one Mo atom on a free-standing pristine WSe₂ monolayer with the trigonal prismatic 1H structure
functional: r2SCAN+rVV10
remark: this method missed its lab check
ΔETS for atom permeation, referenced to the gas-phase atom: 0.50 eV
formation energy of the pass-through transition state, referenced to bulk Mo: 6.49 eV

TMS-functionalized α-cristobalite SiO₂(101) with 2.4 O-TMS and 2.4 OH per nm², surface C atom (bonded to 3 H, and to C of the adsorbate; 1.8 Å below the adsorbate-free surface's top heavy atom) beside reacted acetone (turned into C4H9O (with CH3 from the slab, on Si)), coverage 0.61 per nm²
functional: r2SCAN+rVV10
remark: one of several forms of this termination; other products may be lower
d(C–H): 1.09 Å
C–C(adsorbate) bond length: 1.52 Å

ionizing electron–RuBr(CO)₂ collision producing RuBr(CO) + CO⁺ + 2e in the gas phase
functional: B2GP-PLYP-D3(BJ)//ωB97X-D3(BJ)
remark: not checked against measurements; a ground state's spin is unsure
Eth (thermochemical, 0 K): 16.39 eV

hydroxylated m-HfO₂(-111) slab with 2.3 singly coordinated and 2.3 bridge-bonded OH groups per nm² of surface, surface Hf atom (bonded to 6 O, and to I of the adsorbate; 1.5 Å below the adsorbate-free surface's top heavy atom) beside the adsorbed product of the step O-HfI3* + H2O → O-HfI2(OH)* + HI (earlier: HfI4 binds at O-H and loses I as HI), coverage 0.76 per nm²
functional: r2SCAN ΔSCF on r2SCAN+rVV10 geometries
remark: its lab check passed, but had no case like this; the product may have lower forms; less sure for a transition metal in a compound
ΔEB(Hf 4f7/2) relative to the substrate line: 0.27 eV
Hf 4f7/2 core-level shift excluding final-state screening, relative to the same line of the substrate: 0.32 eV
core-hole screening contribution to the Hf 4f7/2 BE shift relative to the substrate signal: -0.05 eV

zincblende Ge₀.₅Si₀.₅, Si-site Zr (Zr_Si)
functional: DFT (r2SCAN)
nearest-neighbour Zr–Ge distance, charge state 0: 2.55 Å
Zr off-site displacement, q = 0: 1.08 Å

Ti(C2H5)Cl3 adsorbed on Al-terminated γ-TiAl(110)
functional: optB88-vdW//rev-vdW-DF2
remark: the same calculation in rev-vdW-DF2 missed its lab check
reaction energy to form it from solid titanium and gaseous CH₄, HCl and H₂: -4.86 eV

H-covered diamond(001)-2×1, reaction H(g) + H* → H2(g) (abstraction by a radical) at a surface C atom, 1.01 nm² cell
functional: r2SCAN+rVV10
remark: this method missed its lab check on barriers
Ea from the adsorbed state: 0.16 eV
apparent barrier referenced to separated reactants: 0.07 eV
Ea,rev (from adsorbed products): 0.23 eV
overall energy barrier including desorption (largest rise from any state to a later one): 0.16 eV

gas-phase dissociative electron attachment e⁻ + SiF4(PMe3) → SiF3(PMe3) + F⁻
functional: r2SCAN-D4//ωB97X-D3(BJ)
remark: not checked against measurements
Eth (thermochemical, 0 K): 3.11 eV

h-boron nitride (space group P6₃/mmc, #194), N-site O (O_N), at the measured lattice, charge 0, spin 1/2, about Cs symmetry
functional: r2SCAN on HSE06 geometries
total boron spin population: 0.82 electrons
total nitrogen spin population: 0.12 electrons
total oxygen spin population: 0.06 electrons

gallium zinc oxide (amorphous, 2 Ga per 1 Zn), Zn atom (neighbours O at 1.90, 1.90 and 1.94 Å; nearest metal Zn at 2.97 Å; 2.58 Å from the defect) at an O vacancy (charge +2; the missing O was bonded to 2 Ga and 1 Zn; nearest metals Zn at 2.6 Å, Ga at 2.9 Å, Ga at 3.0 Å, Ga at 3.1 Å and Ga at 3.2 Å)
functional: LAK on r2SCAN geometries
remark: such values missed their lab check; a learned potential made the glass
C_Q(⁶⁷Zn): 47.7 MHz
electric-field-gradient (EFG) asymmetry η: 0.09

Cr–Nb pair (neutral atoms, isolated), lowest electronic state found, positive if the Nb end is positive
functional: scalar-relativistic r2SCAN
electric dipole moment μ(r = 2 Å): 0.19 D

gas-phase dissociative electron attachment e⁻ + SiBr(OMe)3 → SiBr(OMe)2⁻ + OCH3
functional: ωB97M-V//ωB97X-D3(BJ)
remark: not checked against measurements
Eth (thermochemical, 0 K): 2.88 eV

nitrogen incorporated in place of oxygen in an amorphous In-Ga-O network (In-to-Ga ratio of 1 to 5), at an O site originally bonded to Ga at 1.84 Å, Ga at 1.90 Å, Ga at 1.98 Å
functional: DD-PBE0
remark: a learned potential made the glass; not checked against measurements, and a related check on crystals missed; a single hole may be bound too weakly; one site in one model; includes a lasting rearrangement of the glass
U_eff: -0.25 eV

a-InGaZnO₄ at a low density of 4.75 g/cm³, 9 non-hydroxyl O atoms (those within 4 Å of the defect) at interstitial H (charge +1; as a hydroxyl; nearest metals Ga at 2.4 Å, Zn at 2.6 Å, Ga at 3.2 Å, In at 3.2 Å and Ga at 3.4 Å)
functional: DFT (r2SCAN)
remark: not checked against measurements; a learned potential made the glass; includes a lasting rearrangement of the glass; without the cell's charged background, about 0.2 eV higher per unit of positive charge
average initial-state O 1s core-level binding energy shift relative to the same atoms in the defect-free structure: 0.06 eV

amorphous Si₃N₄ with surface densities of 4.3 NH₂ and 4.3 NH per nm², reaction N-H* + HfCp(NMe2)3 → N-Hf(C5H5)(NMe2)2* + HNMe2 (HfCp(NMe2)3 = (cyclopentadienyl)tris(dimethylamido)hafnium) at a full inhibitor layer of methanesulfonic acid (bound by MeSO3H + NH2* → CH3SO3* + NH3; 3.4 per nm²), 1.16 nm² cell, gas at 10 Pa
functional: transition-state theory on rev-vdW-DF2//r2SCAN+rVV10
remark: not checked against measurements; a spectator ligand has slipped on or left its metal; from a constrained structure, not a true saddle; its edge-sharing tetrahedra may be unusually reactive; one patch of a glass that a learned potential made; the slab has a lower form; with estimated vibrations
Arrhenius activation energy of the surface reaction starting from the adsorbed state at 250 °C: 2.62 eV
log10 of the rate constant from the adsorbed state in s⁻¹ at 250 °C: -14.2
log10 of the reaction probability per surface collision at 250 °C: -29.1

wurtzite GaN alloyed with Mg and Ge at 12.5% and 12.5% of the cation sites, respectively, stress-free, one quasi-random Ga36Mg6Ge6N48 cell
functional: r2SCAN+rVV10
remark: this method missed its lab check
εxx^∞ (x ⊥ c): 5.33
ion-clamped dielectric constant parallel to c: 5.51